DFT results

Within r²SCAN+rVV10, the cubic Cs(100)/cubic Ir(100) interface is found to have an interface separation energy of 1.75 J/m², a d_min (film–substrate) of 3.26 Å and a ΔΦ (Cs relative to Ir) of -3.67 eV.

the cubic HoS(100)/cubic TiC(100) interface was studied in r²SCAN+rVV10, where its interface separation energy equals 1.50 J/m², its d_min (film–substrate) equals 2.43 Å and its ΔΦ (HoS relative to TiC) equals -2.30 eV.

Within r²SCAN+rVV10, the rhombohedral MgPdF₆(01-12)/monoclinic TaON(100) interface is found to have an interface separation energy of 1.10 J/m², a d_min (film–substrate) of 2.09 Å and an interface dipole of 0.71 eV.

Within r²SCAN+rVV10, C2/m Ni3Sn4(001) on Pm-3m TiRe(100) is found to have an interface separation energy of 3.66 J/m², a d_min (film–substrate) of 2.36 Å and a ΔΦ (Ni₃Sn₄ relative to TiRe) of -0.28 eV.

Within r²SCAN+rVV10, the hexagonal Ru(0001)/rhombohedral InGaZnO₄(11-20) interface (remark: this method failed a lab check: work of separation) is found to have an interface separation energy of 1.76 J/m².

Within r²SCAN+rVV10, the cubic ZrB₁₂(100)/cubic Ta(100) interface is found to have an interface separation energy of 6.31 J/m², a d_min (film–substrate) of 2.16 Å and a ΔΦ (ZrB₁₂ relative to Ta) of 0.90 eV.

Within r²SCAN+rVV10, Fm-3m SnTe(100) on P-421m BaS3(001) is found to have an interface separation energy of 0.60 J/m², a d_min (film–substrate) of 2.46 Å and an interface dipole of -1.13 eV.

a Mg(0001)/CrB-structured VB(111) stack was studied in r²SCAN+rVV10, where its work of interfacial separation per unit area equals 2.34 J/m², its work of adhesion W_ad (at most 2γ_metal) equals 1.33 J/m², its equilibrium wetting angle θ_eq equals 0 deg and its interlayer distance at the interface equals 1.91 Å.

the hexagonal MoTe₂(0001)/orthorhombic SiSe₂(010) interface was studied in r²SCAN+rVV10, where its interface separation energy equals 0.21 J/m², its d_min (film–substrate) equals 3.87 Å and its interface dipole equals 0.12 eV.

Within r²SCAN+rVV10, C2/m Ni3Sn4(20-1) on Fm-3m PrH2(111) is found to have an interface separation energy of 1.96 J/m², a d_min (film–substrate) of 1.63 Å and a ΔΦ (Ni₃Sn₄ relative to PrH₂) of 1.56 eV.

Within r²SCAN+rVV10, P21/m ZrSe3(001) on P3121 Te(10-10) is found to have an interface separation energy of 0.25 J/m², a d_min (film–substrate) of 3.57 Å and an interface dipole of -0.01 eV.

Within r²SCAN+rVV10, P63/mmc Ti3Al(0001) on P-6m2 WN(0001) is found to have an interface separation energy of 6.26 J/m², a d_min (film–substrate) of 2.79 Å and a ΔΦ (Ti₃Al relative to WN) of -0.89 eV.

the tetragonal AlInAs₂(100) [zincblende (110)]/tetragonal CdGeAs₂(110) interface was studied in r²SCAN+rVV10, where its interface separation work (W_sep) equals 1.59 J/m², its closest approach of atoms across the junction equals 2.42 Å and its interface dipole equals 0.09 eV.

Within r²SCAN+rVV10, the hexagonal Cr₂AlC(10-10)/orthorhombic BaPdS₂(110) interface (remark: this method failed a lab check: work of separation) is found to have an interface separation energy of 0.72 J/m².

Within r²SCAN+rVV10, the monoclinic Pd₅B₂(100)/cubic PaN(110) interface is found to have an interface separation energy of 3.42 J/m², a d_min (film–substrate) of 2.12 Å and a ΔΦ (Pd₅B₂ relative to PaN) of 1.66 eV.

Within r²SCAN+rVV10, the tetragonal Sr₂ZnN₂(001)/orthorhombic SrNb₆O₁₆(010) interface is found to have an interface separation energy of 2.41 J/m², a d_min (film–substrate) of 1.89 Å and an interface dipole of -3.92 eV.

Within r²SCAN+rVV10, the cubic SrO(100)/orthorhombic Sc₂S₃(001) interface is found to have an interface separation energy of 0.96 J/m², a d_min (film–substrate) of 2.00 Å and an interface dipole of -2.44 eV.

the hexagonal YSi₂(11-20)/rhombohedral Al₂O₃(0001) interface was studied in r²SCAN+rVV10 (remark: this method failed a lab check: work of separation), where its interface separation energy equals 1.21 J/m².

Within r²SCAN+rVV10, the cubic LaAlO₃(110)/cubic Cs₂PbCl₆(110) interface is found to have an interface separation energy of 0.42 J/m², a d_min (film–substrate) of 2.72 Å and an interface dipole of 0.49 eV.

Within r²SCAN+rVV10, the monoclinic HfS₃(001)/orthorhombic Zn₂PN₃(100) interface is found to have an interface separation energy of 0.46 J/m², a d_min (film–substrate) of 2.72 Å and an interface dipole of -0.62 eV.

Within r²SCAN+rVV10, a Cu(111)/fluorite-structured CoSi₂(111) stack is found to have a work of interfacial separation per unit area of 3.27 J/m², a work of adhesion W_ad (at most 2γ_metal) of 3.27 J/m², an equilibrium wetting angle θ_eq of 40 deg and an interlayer distance at the interface of 1.90 Å.

Within r²SCAN+rVV10, Sb(0001) on ZrSi2(001) (C49 structure) is found to have a work of interfacial separation per unit area of 0.74 J/m², a work of adhesion W_ad (at most 2γ_metal) of 0.60 J/m², an equilibrium wetting angle θ_eq of 0 deg and an interlayer distance at the interface of 2.35 Å.

Within r²SCAN+rVV10, the cubic Sc₂O₃(100)/cubic SrO(100) interface is found to have an interface separation energy of 1.65 J/m², a d_min (film–substrate) of 1.96 Å and an interface dipole of 0.95 eV.

Within r²SCAN+rVV10, the cubic Au(111)/tetragonal MgH₂(101) interface (remark: this method failed a lab check: work of separation) is found to have an interface separation energy of 1.17 J/m².